First-principles data

Task: estimate the TASK result for substitutional C on the Si site near the SiO2/4H-SiC(1-100) interface (5.6 Å into the 4H-SiC from interface 2, at a site bonded to 4 C) (remark: one site in one model; shallow levels aren't counted).
Answer: stable charge state q for all Fermi levels in the 4H-SiC gap 0.00 e

Task: estimate the HSE06 result for a substitutional N at the C dangling-bond site (three Si neighbours) near the interface between Al2O3 and 4H-SiC(0001) (1.0 Å into the 4H-SiC from interface 2, the C face, (000-1), of 4H-SiC against Al2O3) (remark: one site in one model; shallow levels aren't counted).
Answer: stable charge state q for all Fermi levels in the 4H-SiC gap 0.00 e